Computed values

AuLaS2 [Pc]
functional: HSE06
calculated widest gap near the Fermi level: 2.625 eV
calculated gap between filled and empty levels: 2.625 eV

NiIr3B3 [R-3], neutral Ni_Ir center, 28-atom cell
functional: SOGGA
density of states within about 0.4 eV of the Fermi level: 0.376 states/eV per atom

In5GaP4Sb2 [Pm], Al substituting for In (site 1 of 5), 1 in 10
functional: LDA
remark: doubtful: the k-points may have missed a band edge, or a crossing of bands
calculated gap between filled and empty levels: 0.051 eV

AgPdSc2 [P4/mmm]
functional: PBEsol
remark: without LO-TO splitting
highest zone-center phonon frequency: 250 cm⁻¹

UO2F2 [R-3m], ultrathin sheet, 1 layer
functional: r2SCAN+rVV10+SOC
electron affinity: 6.82 eV

(001)-oriented Zn2Mg surface [C2/c], 4.8 Å film
functional: r2SCAN
surface energy: 0.59 J/m²

(110)-oriented AuCsC2 surface [P4/mmm], 6.7 Å film
functional: HSE06
electron affinity: 2.11 eV

hexagonal LiO, Mg_Li center (site 2 of 2), 1 in 16
functional: PBEsol
substitution energy: 0.14 eV

(100)-oriented Ag4Ti surface [I4/m], 9.6 Å film
functional: HSEsol
density of states within about 0.2 eV of the Fermi level: 0.490 states/eV per atom

(10-10)-oriented Al3Ru6NbTi2 surface [P-3m1], 7.4 Å film
functional: r2SCAN
work function: 4.13 eV

Al4BaO7 [C2/c], Zn_Al center (site 2 of 2), 1 in 8
functional: LDA+U
net spin moment of the cell: 1 μB
largest spin moment on one atom: 0.186 μB

SnFeLa2O6 [R-3], neutral Fe_La center, 40-atom cell
functional: HSE12s
remark: not the ground state
calculated widest gap near the Fermi level: 1.007 eV
calculated gap between filled and empty levels: 0.844 eV
net spin moment of the cell: 21 μB
largest spin moment on one atom: 4.219 μB

Al3Fe5B2 [P4/mbm], neutral V_Al center (15-fold site), 40-atom cell
functional: r2SCAN
density of states within about 0.4 eV of the Fermi level: 0.604 states/eV per atom
spin polarisation near the Fermi level: -27.87 %
largest spin moment on one atom: 1.978 μB

MgP2 [Pna2_1]
functional: r2SCAN
lattice constant a: 9.832 Å
lattice constant b: 5.362 Å
lattice constant c: 5.230 Å
density: 2.078 g/cm³
mean distance to the nearest neighbour: 2.290 Å
mean distance from P to its 2 nearest neighbours: 2.187 Å

(001)-oriented LuLiS2 surface [I4_1/amd], 8.1 Å film
functional: WC
remark: doubtful: it includes the strain energy of another functional's geometry
surface energy: 0.66 J/m²

BaAg2SnSe3Te [P1]
functional: PBEsol
lattice constant a: 6.614 Å
lattice constant b: 6.616 Å
lattice constant c: 6.754 Å
density: 6.108 g/cm³
mean distance to the nearest neighbour: 2.665 Å
mean distance from Se to its 2 nearest neighbours: 2.559 Å

(010)-oriented InPt2Ca2 surface [C2/c], 8.5 Å film
functional: HISS
calculated band gap: 0.00 eV

CsCaI3 [R-3c], (10-10) surface, 10.0 Å film
functional: PBEsol+D3
electron affinity: 1.86 eV

Pd2Ge [P31m], Sn_Pd center (11-fold site), 1 in 18
functional: optPBE-vdW
remark: doubtful: it includes the strain energy of another functional's geometry
substitution energy: 1.41 eV

Ru3WTi4 [P4/mmm]
functional: PET-MAD-S 1.6 (machine-learned potential)
elastic constant C44: 66.32 GPa
Poisson's ratio (Hill average): 0.286
longitudinal speed of sound in a polycrystal: 5.462 km/s
transverse speed of sound in a polycrystal: 2.992 km/s
elastic Debye temperature: 403.8 K

(010)-oriented GaCuBeSe3 surface [Cm], 5.7 Å film
functional: PBEsol
electron affinity: 4.52 eV

Fe3N2 [Pnma], (001) surface, 5.5 Å film
functional: PBEsol
net magnetic moment: 1.20 μB per atom

Ca4PAsBr2 [P2/m], neutral He_i center, 32-atom cell
functional: DD-PBE0
calculated widest gap near the Fermi level: 2.465 eV
calculated gap between filled and empty levels: 2.465 eV

(10-11)-oriented Cu surface [R-3m], 10.8 Å film
functional: HSE06
work function: 4.54 eV
experiment: Cu (Fm-3m): work function 4.48 eV (clean surface)